First-principles data

DFT (r2SCAN) predicts that HfAsP (P4/nmm) has an E_form of -0.91 eV atom⁻¹.
DFT (r2SCAN) gives tetragonal CaPdPtIn2 (P4/nmm) an occupation n_5p per In atom of 2.2 and an occupied In 5p band center relative to the Fermi level of -3.05 eV.
r²SCAN+rVV10 predicts that orthorhombic Cs2ZrSb2 (Ibam) has an electron effective mass along the c axis of 1.7 m_e, a conduction-band effective mass along a of 2.2 m_e and an electron effective mass along b of 25 m_e.
DFT (r2SCAN) gives ZnGeO3 (Pnma) an elastic tensor component C11 of 433 GPa, an elastic tensor component C12 of 153 GPa, an elastic tensor component C13 of 162 GPa, an elastic tensor component C22 of 372 GPa, an elastic tensor component C23 of 135 GPa and an elastic tensor component C33 of 396 GPa.
DFT (r2SCAN) predicts that SrCaAg (C2/m) has a Re εr at 633 nm wavelength of -9.8 and an Im(ε) at 633 nm of 5.4.
DFT (r2SCAN) gives rhombohedral MgHf3Zr4N8 (R-3m) a Hf quadrupolar coupling magnitude of 191 MHz and a highest pure quadrupole resonance frequency of hafnium of 37.1 MHz.
DFT (r2SCAN) gives Ba2MgAg3Al4 (P-4m2) a barium electric field gradient (Vzz) of 3.86 ×10²¹ V/m², a (Vxx − Vyy)/Vzz at the Ba site of 0.17, a Ba quadrupolar coupling magnitude of 22.0 MHz, a highest pure quadrupole resonance frequency of barium of 11.1 MHz, a magnesium electric field gradient (Vzz) of -0.55 ×10²¹ V/m² and a (Vxx − Vyy)/Vzz at the Mg site of 0.00.
DFT (r2SCAN) gives orthorhombic CeMn2Al10 (Cmcm) an electronic DOS at the Fermi energy of 0.52 per eV per atom.
DFT (r2SCAN) predicts that orthorhombic La10Si17 (Imm2) (remark: metallic, and in good metals electrons carry most of the heat) has a K/μ of 1.48, a P-wave velocity VP of 5.47 km/s, a transverse elastic wave velocity vt of 3.26 km/s, an average sound speed v_avg of 3.61 km/s, a Debye temperature TD of 376 K and a κL,min of 0.82 W/(m·K).
DFT (r2SCAN) predicts that hexagonal La2NiGe3 (P6/mmm) has a minimum nickel–germanium bond distance d_min of 2.32 angstrom and a minimum lanthanum–germanium bond distance d_min of 3.23 angstrom.
DFT (r2SCAN) predicts that hexagonal promethium oxide has an elastic tensor component C11 of 241 GPa, an elastic tensor component C12 of 141 GPa, an elastic tensor component C13 of 95.8 GPa, an elastic tensor component C33 of 160 GPa, an elastic tensor component C44 of 77.0 GPa and an elastic tensor component C14 of 40.4 GPa.
r²SCAN+U gives monoclinic Na2MnGeO4 (Pc) a mh at 22° to the (100) plane normal of 17 m_e and a hole effective mass at 2° from [10−1] of 29 m_e.